Calculated properties

According to HSE06-D3(BJ)//r²SCAN+rVV10, the etch step *Al + *NH2 + HBr(g) → *Al-Br + NH3(g) (HBr turning NH2 into NH3; once the site has reacted with 1 HBr) on AlN(101̄0) surface passivated with one fluorine atom on every top-layer aluminum and one hydrogen atom on every top-layer nitrogen (0.93 nm² cell) (remark: not checked against measurements; the reference surface relaxed to a lower form) has an adsorption energy before reaction (negative if bound) of -0.45 eV. According to DFT-HSE06, a Si dangling bond (backed by three C) with added S near the interface of nitrided SiO2 on the polar faces of 4H-SiC (0.7 Å into the 4H-SiC from interface 1, the Si face, (0001), of 4H-SiC against nitrided SiO2) (remark: one site in one model; the passivant also bonds to other atoms) has a net spin moment (charge state +1) of 0.00 μB, a length of the S atom's shortest bond, to N (charge state +1) of 1.839 Å and an intrinsic atomic orbital (IAO) charge of the S atom (charge state +1) of 0.05 e. At the rev-vdW-DF2 level, the Ga monomer on monolayer MoS₂ (remark: the same calculation in r2SCAN+rVV10 missed its lab check on metal adatoms) shows an adsorption energy from the free atom (negative if bound) of -1.335 eV. According to r²SCAN+rVV10, the band of the scissor of AsH2 bonded to Ge (one mode per cell) at the reacting site after the step AsH3(g) → AsH2* + H* (at the two atoms of one dimer (bare Ge and bare Ge)) on clean Ge(001)-2×1 (2.6 nm² cell) (remark: the product may have lower forms) has a harmonic wavenumber of 974 cm-1 and a harmonic wavenumber with D in place of H of 693 cm-1. According to HISS, an H interstitial near the interface of pseudomorphic Al₀.₂₅Ga₀.₇₅As with GaAs(001) (7.0 Å into the GaAs from interface 2, bonded to 1 As + 1 Ga at charge +1, bonded to 1 Ga at charge -1) (remark: one site in one model; its depth differs with its charge; the same calculation in HSE06 missed its lab check) has a transition level above valence band of GaAs (+1/-1) of 1.03 eV. According to harmonic transition-state theory on optB88-vdW//rev-vdW-DF2, *Al(CH₃)Cl → *Al(CH₃) + *Cl over Rh(100) (remark: the same calculation in rev-vdW-DF2 missed its lab check on barriers; the path may rise further; only an estimate, as no saddle converged) has a log10 of the forward rate constant in s⁻¹ (200 °C) of 8.1, a log10 of the forward rate constant in s⁻¹ (300 °C) of 8.8, a log10 of the forward rate constant in s⁻¹ (400 °C) of 9.3 and a log10 of the backward rate constant in s⁻¹ (300 °C, per site at unit coverages) of 4.1. According to PBE0-D3(BJ)/SMD//B3LYP-D4 with no outer waters, the aqueous equilibrium [Pd(H2O)4]²⁺ + C10H12N2O8⁴⁻ ⇌ [Pd(C10H12N2O8)]²⁻ + 4 H2O (ligand, in any protonation state: ethylenediaminetetraacetate) (remark: the same calculation in ωB97M-V/SMD missed its lab check; the method's mean absolute error on like measurements is 10.0 log units) has a log10 of the binding constant at 25 °C of 57.2. According to HSE06-D3(BJ)//r²SCAN+rVV10, the ligand transfer F* + SiI(CH3)3 → I* + SiF(CH3)3, which hands I to a top Li atom (originally bonded to 5 F) on LiF(100) (1.18 nm² cell) (remark: r2SCAN+rVV10 missed its lab check on barriers; the product has a lower form) has an overall barrier (largest rise from any state to a later one, desorption included) of 1.71 eV. According to HISS, a missing oxygen atom near the interface of o-HfO₂(100) on a-SiO₂ (1.8 Å into the orthorhombic HfO2 from interface 2, at a site bonded to 3 Hf, Fermi level at the VBM of orthorhombic HfO2, against O2 molecules) (remark: one site in one model; not checked against measurements) has a formation energy (charge -2) of 18.84 eV. At the DFT-r2SCAN level, ZrN (zirconium(III) nitride) (space group Fm3̄m) (in tension along [111], other stresses relaxed) (remark: past the first instability in r2SCAN) shows a strain energy (at 20% tensile strain) of 452.0 meV/atom, a strain energy (at 22.5% tensile strain) of 564.2 meV/atom, a strain energy (at 25% tensile strain) of 686.4 meV/atom, a strain energy (at 27.5% tensile strain) of 817.4 meV/atom, a strain energy (at 30% tensile strain) of 956.3 meV/atom and a strain energy (at 32.5% tensile strain) of 1102.2 meV/atom. According to DD-PBE0 on HSE06 geometries, substitutional vanadium on the Hf site in monoclinic hafnium(IV) oxide (charge 0, spin 1/2, about C1 symmetry, nucleus: O with 1 V at 1.84 Å and 2 Hf at 2.14 to 2.18 Å, 1.84 Å from the atom with the most spin) has an isotropic ¹⁷O hyperfine coupling a of 7.16 MHz, an axial ¹⁷O hyperfine coupling b (A∥ = a + 2b) of -6.16 MHz, a quadrupole coupling eQVzz/h of ¹⁷O of -2.58 MHz and a net spin on the atom (in its Voronoi cell) of -0.012 electrons. At the DFT-r2SCAN level, a Ga atom (bonded to 4 O; 3.78 Å from the defect) at interstitial H (charge +1; as a hydroxyl; nearest metals Ga at 2.4 Å, Ga at 2.4 Å, Zn at 2.5 Å, Zn at 2.6 Å and Zn at 2.9 Å) in Ga-Zn-O in the amorphous phase (Ga:Zn at. ratio 1:1) (remark: such values missed their lab check; a learned potential made the glass) shows a quadrupole coupling C_Q of ⁷¹Ga of 11.8 MHz and a field-gradient asymmetry η of 0.43. According to DD-PBE0 on HSE06 geometries, the Liᵢ-Pt_Si complex in diamond cubic elemental silicon (charge -1, spin 1, about Cs symmetry, nucleus: Si with 1 Pt at 2.35 Å, 3 Si at 2.35 to 2.40 Å and 1 Li at 2.69 Å, 2.35 Å from the atom with the most spin, mean of 2 alike) (remark: the ground state is unsure; sensitive to the k-mesh; rough, as it's sensitive to the k-mesh; the isotropic part lacks core polarization) has an isotropic ²⁹Si hyperfine coupling a of -66.5 MHz and an axial ²⁹Si hyperfine coupling b (A∥ = a + 2b) of -9.30 MHz. At the PW6B95-D3(BJ)//ωB97X-D3(BJ) level, the gas-phase silylation MoHCp(CO)3 + Si2H6 → Mo(SiH3)Cp(CO)3 + SiH4 (remark: not checked against measurements) shows an activation enthalpy at 298 K (from separated reactants, singlet path) of 244.5 kJ/mol. According to ωB97M-V/SMD//B3LYP-D4, the wet-etch step in which H₃PO₄ in water breaks the Si-O bond of the SiO₂ cluster model Si(OH)₂F-OSiH₃ (6 further explicit waters, etchant at 1 mol/L, associative path) (remark: this method missed its lab check) has a Gibbs energy of the product complex relative to the separated reactants (25 °C) of 34.1 kJ/mol. According to LAK on r²SCAN geometries, an O atom (bonded to 3 Ga at 1.85 to 1.96 Å) in amorphous In-Ga oxide (In:Ga = 1:2) (defect-free, quenched sample 8) (remark: such values missed their lab check; a learned potential made the glass) has a quadrupole coupling C_Q of ¹⁷O of 5.00 MHz. According to DFT-HSE06, the Mg_Al-Ga_Al complex in sapphire (aluminum(III) oxide) (charge +2, spin 3/2, about C1 symmetry, nucleus: O with 4 Al at 1.87 to 2.02 Å, 4.47 Å from the atom with the most spin) has an isotropic ¹⁷O hyperfine coupling a of -6.41 MHz, an axial ¹⁷O hyperfine coupling b (A∥ = a + 2b) of -7.43 MHz, a quadrupole coupling eQVzz/h of ¹⁷O of -0.98 MHz, a field-gradient asymmetry η of 0.82, a net spin on the atom (in its Voronoi cell) of 0.126 electrons and a net s spin on the atom (in its PAW sphere) of 0.003 electrons. According to HISS, V_O in ZrSiO₄ (zirconium(IV) silicate) (space group I4₁/amd) (net spin 0 μB at charge +2 and 1 μB at charge +1) (remark: one charge is never the lowest (negative U); such values missed their lab check) has a relaxation energy (charge +2, from the geometry of charge +1) of 2.87 eV and a relaxation energy (charge +1, from the geometry of charge +2) of 1.75 eV. According to LAK on r²SCAN geometries, an O atom (bonded to 3 Ga at 1.84 to 1.95 Å) in Ga-Zn-O in the amorphous phase (Ga:Zn at. ratio 5:1) (defect-free, quenched sample 3) (remark: such values missed their lab check; a learned potential made the glass) has a quadrupole coupling C_Q of ¹⁷O of 5.74 MHz. According to binary-encounter-Bethe (BEB) theory on G0W0 levels//ωB97X-D3(BJ), gaseous TeEtF (name: ethylfluorotellurium) (remark: not checked against measurements) has a total electron-impact ionization cross section at 70 eV of 12.1 Å², a total electron-impact ionization cross section at 100 eV of 11.7 Å², a total electron-impact ionization cross section at 200 eV of 9.19 Å², a total electron-impact ionization cross section at 500 eV of 5.38 Å² and a total electron-impact ionization cross section at 1000 eV of 3.26 Å². According to DFT-r2SCAN, interstitial O at the Σ7 (21-30) twin boundary in WC-type TaN (one solute atom per 0.90 nm²) (remark: not checked against measurements; the cut leaves faces that lie above the crystal's plain ones) has a Rice-Wang change in the work of separation per solute atom (negative if embrittling) (solute at its most stable site on either fracture surface) of -1.84 eV, a change in the work of separation per area (solute at its most stable site on either fracture surface) of -0.33 J/m² and a free-surface segregation energy from an interstitial site in bulk TaN (negative if bound) (solute at its most stable site on either fracture surface) of -5.85 eV. According to G0W0@ωB97X-D3(BJ)//ωB97X-D3(BJ), gaseous EtPO3H2 (name: ethylphosphonic acid) (remark: not checked against measurements) has a binding energy of occupied level 14 (counted from the highest, with levels of like energy grouped) of 20.2 eV, a binding energy of occupied level 15 (counted from the highest, with levels of like energy grouped) of 22.1 eV, a binding energy of occupied level 16 (counted from the highest, with levels of like energy grouped) of 25.1 eV, a binding energy of occupied level 17 (counted from the highest, with levels of like energy grouped) of 30.0 eV, a binding energy of occupied level 18 (counted from the highest, with levels of like energy grouped) of 32.4 eV and a binding energy of occupied level 19 (counted from the highest, with levels of like energy grouped) of 33.6 eV. At the ωB97X-D3(BJ) level, the reactant complex (RC) for Sc(N(CH₃)₂)3 + Cl → Sc(CH₃NCH₂)(N(CH₃)₂)2 + HCl, a gas-phase abstraction (doublet) shows a C-H distance (bond that the reaction breaks) of 1.10 Å, a C-H Mayer bond order (bond that the reaction breaks) of 0.94, a Cl-H distance (bond that the reaction forms) of 3.11 Å and a Cl-H Mayer bond order (bond that the reaction forms) of 0.00. According to LAK on r²SCAN geometries, an O atom (bonded to 1 In and 2 Zn at 1.94 to 2.09 Å) in In-Zn-O in the amorphous phase (In:Zn at. ratio 1:3) (defect-free, quenched sample 7) (remark: such values missed their lab check; a learned potential made the glass) has a quadrupole coupling C_Q of ¹⁷O of -4.49 MHz. At the rev-vdW-DF2 level, AlBrI/D0_23-ZrAl₃(110) (Al-terminated) shows a shortest bond from adsorbate Al to surface Zr of 2.70 Å, a shortest bond from adsorbate Al to surface Al of 2.94 Å, a shortest bond from adsorbate Br to surface Al of 2.79 Å, a shortest bond from adsorbate I to surface Al of 2.98 Å, a Al-Br bond length within the adsorbate of 2.41 Å and a Al-I bond length within the adsorbate of 2.65 Å. At the RPBE//rev-vdW-DF2 level, bond scission in SiH₃CH₃* to give CH₃* and SiH₃* on Si-terminated Mo₃Si(110) with a pre-existing Br adlayer of 7.4 atoms per nm² (1.35 nm² cell) (remark: it binds differently on the clean surface; the top lies below the separated reactants or products) shows an energy of the transition state less that on the clean surface, both relative to the gas of 2.21 eV. According to r²SCAN with semicore states, an O atom (bonded to 3 In and 1 Zn at 2.00 to 2.33 Å) in In-Zn-O in the amorphous phase (In:Zn at. ratio 5:1) (defect-free, quenched sample 6) (remark: such values missed their lab check; a learned potential made the glass) has a quadrupole coupling C_Q of ¹⁷O of 3.79 MHz. At the HISS level, the V_As-Zn_Ga complex in zinc-blende gallium monoarsenide (space group F4̄3m) (net spin 0 μB at charge +2 and 1 μB at charge +1) (remark: one charge is never the lowest (negative U); from an extrapolated curve; such barriers missed their lab check, and real ones can be far lower) shows a classical capture barrier from the configuration-coordinate curves (hole capture at charge +1) of 0.00 eV. At the r²SCAN+rVV10 level, (Zn, Zr) co-doped layered hexagonal AlN with 8.33% Zn and 8.33% Zr on the cation sites, layers held flat (clamped to the wurtzite phase's (0001) plane at +2% biaxial strain, one quasi-random Al40Zn4Zr4N48 cell) (remark: the same calculation in HSE06 missed its lab check) shows a theoretical band gap (counting any defect levels) of 2.2 eV. At the DFT-r2SCAN level, the Si_C-Mg_Si complex in 4H-carborundum (in its lowest form at each charge) (remark: not checked against measurements) shows a relaxation volume (charge -1, Fermi level at the valence band top) of 20.3 Å³, a relaxation volume (charge -1, Fermi level at the conduction band bottom) of 19.9 Å³, a slope of the formation energy with tensile biaxial strain in the (001) plane (charge -1, Fermi level at the valence band top) of -667 meV/% and a slope of the formation energy with tensile strain under uniaxial stress along [100] (charge -1, Fermi level at the valence band top) of -267 meV/%. At the r²SCAN ΔSCF on HSE06 geometries level, a Si atom (bonded to 4 N at 1.66 to 1.84 Å; 2.9 Å from the defect's centre; 4.5 Å into the amorphous Si3N4 from the other interface) at a Si dangling bond (backed by three N) with Sb in place of the Si (charge 0; 6.6 Å into the amorphous Si3N4 from the interface) in a stack of SiO₂ with an underlying Si₃N₄ layer (remark: atoms' shifts narrowly missed their lab check; one small model of the interface; the frozen core made Si's shifts 12% too large in test molecules) shows a core-level Si 2p binding-energy shift (relative to the same atom without the defect) of -0.22 eV. According to DFT-r2SCAN, Li/Si co-substituted wurtzite AlN with cation-site fractions of 8.33% Li and 16.7% Si (stress-free, one quasi-random Al36Si8Li4N48 cell, lowest unconstrained path found for polarization reversal in 48 formula units) (remark: not checked against measurements) has a switching barrier of 89.0 meV per formula unit.